Computed values

At the transition-state theory on r²SCAN+rVV10 level, methoxo(methyl)bis(methylcyclopentadienyl)hafnium adsorbed on dried amorphous SiO2, with strained, exposed Si and 1.4 free OH per nm² (1.45 nm² cell, gas at 10 Pa) (remark: not checked against measurements; one patch of a glass that a learned potential made; the slab has a lower form) shows a log10 of the equilibrium fractional coverage by the intact molecule, ignoring reactions (250 °C) of 0.0.

At the transition-state theory on rev-vdW-DF2//r²SCAN+rVV10 level, the reaction [C4H9S]* + HfCp(OMe)3 → OMe* + [C4H9S]Hf(C5H5)(OMe)2 (HfCp(OMe)3 = (cyclopentadienyl)trimethoxohafnium) at a full inhibitor layer of butanethiol (bound by BuSH → C4H9S* + ½ H2; 6.1 per nm²), less one molecule per cell, on clean (110) facet of W (1.48 nm² cell, gas at 10 Pa) (remark: not checked against measurements; from a constrained structure, not a true saddle; the reference layer relaxed to a lower form; with estimated vibrations) shows a log10 of the rate constant of the reaction from the adsorbed state in s⁻¹ (250 °C) of -29.0.

According to optB88-vdW//r²SCAN+rVV10, the reaction N-H* + Mo(PhEt)2 → N-Mo(PhEt)(PhEt·H)* (Mo(PhEt)2 = bis(ethylbenzene)molybdenum) on β-Si3N4(0001) with 6.0 OH/nm² and 6.0 NH/nm² (1.50 nm² cell) (remark: r2SCAN+rVV10 missed its lab check on barriers; a lower path may exist; a structure isn't fully relaxed; its electronic state is in doubt; the slab has a lower form) has an activation barrier (from the adsorbed state) of 4.77 eV and a transition-state energy (relative to the separated reactants) of 3.67 eV.

At the rev-vdW-DF2//r²SCAN+rVV10 level, the reaction O-H* + Ru(tmm)(CO)3 → O-Ru(CO)3(tmm·H)* (Ru(tmm)(CO)3 = tricarbonyl(trimethylenemethane)ruthenium) at a full inhibitor layer of ethanol (bound by EtOH + OH* → C2H5O* + H2O; 5.7 per nm²), less one molecule per cell, on OH-covered wurtzite CoO(0001) (5.7 bridging OH/nm²) as a model for the native oxide on Co (1.40 nm² cell) (remark: not checked against measurements; a product has no bond to the surface, and might desorb; a surface atom is drawn up, over an unknown barrier; other bonds change too; this method nearly closes the oxide's gap) shows a reaction energy (from the separated reactants to the adsorbed products) of 1.29 eV.

According to transition-state theory on optB88-vdW//r²SCAN+rVV10, the reaction CoCp(CO)2 → Co(CO)2* + C5H5* (CoCp(CO)2 = dicarbonyl(cyclopentadienyl)cobalt) at a full inhibitor layer of acetylacetone (enol) (bound by Hacac → C5H7O2* + ½ H2; 2.7 per nm²), less one molecule per cell, on bare Co(0001) (1.47 nm² cell, gas at 10 Pa) (remark: not checked against measurements; from a constrained structure, not a true saddle; other bonds change too; with estimated vibrations) has a log10 of the rate constant of the reaction from the adsorbed state in s⁻¹ (250 °C) of 2.5.

At the rev-vdW-DF2//r²SCAN+rVV10 level, bis(acetylacetonato)dicarbonylruthenium adsorbed on a full inhibitor layer of acetylacetone (enol) (bound by Hacac → C5H7O2* + ½ H2; 2.5 per nm²), less one molecule per cell, on clean (0001) facet of Ru (1.57 nm² cell) (remark: not checked against measurements) shows a molecular adsorption energy (negative if bound) of -1.30 eV.

At the transition-state theory on rev-vdW-DF2//r²SCAN+rVV10 level, the reaction HfCp2Me2 → HfC11H13* + CH3* (HfCp2Me2 = bis(cyclopentadienyl)dimethylhafnium) at a full inhibitor layer of butanethiol (bound by BuSH → C4H9S* + ½ H2; 6.1 per nm²), less one molecule per cell, on clean (111) facet of Cu (1.48 nm² cell, gas at 10 Pa) (remark: not checked against measurements; a surface atom is drawn up, over an unknown barrier; from a constrained structure, not a true saddle; the inhibitors move aside, over an unknown barrier; with estimated vibrations) shows a log10 of the rate constant of the reaction from the adsorbed state in s⁻¹ (250 °C) of -40.5.

According to transition-state theory on r²SCAN+rVV10, the reaction Ru(EtCp)2 → C14H17Ru* + H* (by C-H scission; Ru(EtCp)2 = bis(ethylcyclopentadienyl)ruthenium) at a full inhibitor layer of butanethiol (bound by BuSH → C4H9S* + H*; 2.5 per nm²), less one molecule per cell, on TiC(100) (clean surface) (1.21 nm² cell, gas at 10 Pa) (remark: not checked against measurements; an unconfirmed saddle; the product can fall back, so it assumes a further step that takes 1 s; with estimated vibrations) has a log10 of the net rate per site in s⁻¹, ignoring competing reactions (150 °C) of -14.5, a log10 of the net rate per site in s⁻¹, ignoring competing reactions (250 °C) of -14.4 and a log10 of the net rate per site in s⁻¹, ignoring competing reactions (350 °C) of -14.3.

At the transition-state theory on optB88-vdW//r²SCAN+rVV10 level, the reaction O-[C4H12NSi]* + Hf(NMe2)4 → O-Hf(NMe2)3* + [C4H12NSi]NMe2 (Hf(NMe2)4 = tetrakis(dimethylamido)hafnium) at a full inhibitor layer of bis(dimethylamino)dimethylsilane (bound by SiMe2(NMe2)2 + H* → SiC4H12N* + C2H7N; 2.0 per nm²), less one molecule per cell, on amorphous MoO3 with 4.1 × 10¹⁴ OH/cm² (model of Mo native oxide) (1.46 nm² cell, gas at 10 Pa) (remark: not checked against measurements; a structure isn't fully relaxed; from a constrained structure, not a true saddle; its electronic state is in doubt; may be too low, as electrons probably enter the slab's coarsely sampled conduction band; one patch of a glass that a learned potential made; other bonds change too; the separated products may be too high; with estimated vibrations) shows a log10 of the net rate per site in s⁻¹, ignoring competing reactions (150 °C) of -10.3, a log10 of the net rate per site in s⁻¹, ignoring competing reactions (250 °C) of -5.8 and a log10 of the net rate per site in s⁻¹, ignoring competing reactions (350 °C) of -3.1.

At the transition-state theory on r²SCAN+rVV10 level, the reaction O-H* + MoCl5 → O-MoCl4* + HCl at a full inhibitor layer of bis(dimethylamino)dimethylsilane (bound by SiMe2(NMe2)2 + H* → SiC4H12N* + C2H7N; 1.7 per nm²), less one molecule per cell, on a-HfO2 with an OH site density of 6.7 sites/nm² (1.19 nm² cell, gas at 10 Pa) (remark: not checked against measurements; an unconfirmed saddle; one patch of a glass that a learned potential made; with estimated vibrations) shows a log10 of the reverse rate constant in s⁻¹ (400 °C) of 10.6 and a log10 of the reaction probability per collision (400 °C) of 0.0.

At the r²SCAN+rVV10 level, HfCl4 adsorbed on a full inhibitor layer of (dimethylamino)trimethylsilane (bound by SiMe3(NMe2) → SiC5H14N* + ½ H2; 1.9 per nm²), less one molecule per cell, on clean (111) facet of Ir (1.59 nm² cell) shows a shortest distance from the molecule's Cl to the surface's Ir of 2.46 Å, a shortest distance from the molecule's Hf to the surface's Ir of 2.68 Å, a height of the precursor's Hf above the undisturbed layer's top heavy atom of -2.5 Å and a net Bader charge of the adsorbed molecule of -0.18 e.

At the rev-vdW-DF2//r²SCAN+rVV10 level, the reaction Rh(acac)3 → Rh(acac)2* + acac* (Rh(acac)3 = tris(acetylacetonato)rhodium) on bare TiN(100) (1.78 nm² cell) (remark: not checked against measurements) shows a reaction energy (from the separated reactants to the adsorbed products) of -3.19 eV.

At the transition-state theory on optB88-vdW//r²SCAN+rVV10 level, the reaction C9H13O3Si* + H2 → SiPh(OMe)3 + H* at a full inhibitor layer of trimethoxy(phenyl)silane (bound by SiPh(OMe)3 → SiC9H13O3* + ½ H2; 1.3 per nm²) on clean (110) facet of Mo (1.54 nm² cell, gas at 10 Pa) (remark: r2SCAN+rVV10 missed its lab check on layers' densities and losses; a barrierless path may exist; the loss may only thin the layer) shows a log10 of the net rate per site in s⁻¹, ignoring competing reactions (150 °C) of -27.2, a log10 of the net rate per site in s⁻¹, ignoring competing reactions (250 °C) of -17.6, a log10 of the net rate per site in s⁻¹, ignoring competing reactions (350 °C) of -11.5 and a log10 of the net rate per site in s⁻¹, ignoring competing reactions (450 °C) of -8.1.

At the ωB97M-V//r²SCAN+rVV10 level, the reaction F* + Hf(MeCp)2Me(OMe) → Me* + Hf(MeCp)2F(OMe) (Hf(MeCp)2Me(OMe) = methoxo(methyl)bis(methylcyclopentadienyl)hafnium) on a-Al2O3 (F coverage: 7.2 nm⁻²) (2.22 nm² cell) (remark: r2SCAN+rVV10 missed its lab check on barriers; a lower path may exist; an unconfirmed saddle; one patch of a glass that a learned potential made; the slab has a lower form) shows an activation barrier (from the adsorbed state) of 1.69 eV and a transition-state energy (relative to the separated reactants) of -0.69 eV.

At the rev-vdW-DF2//r²SCAN+rVV10 level, the reaction Si-H* + Hf(OiPr)4 → Si-OiPr* + HfH(OiPr)3 (Hf(OiPr)4 = tetraisopropoxohafnium) on Si(100)-(2×1) with H-Si-Si-H surface dimers (one H per dimer atom) (2.36 nm² cell) (remark: r2SCAN+rVV10 missed its lab check on barriers) shows an activation barrier (from the adsorbed state) of 0.91 eV and a transition-state energy (relative to the separated reactants) of 0.18 eV.

According to rev-vdW-DF2//r²SCAN+rVV10, the reaction O-H* + Ru(dmbd)(CO)3 → O-Ru(CO)3(dmbd·H)* (Ru(dmbd)(CO)3 = tricarbonyl(2,3-dimethylbutadiene)ruthenium) on OH-passivated 4H-SiC(0001) (one Si–OH bond per topmost Si) (0.98 nm² cell) (remark: not checked against measurements; on the hexagonally stacked one of this polytype's two terraces) has a reaction energy (from the separated reactants to the adsorbed products) of 0.96 eV.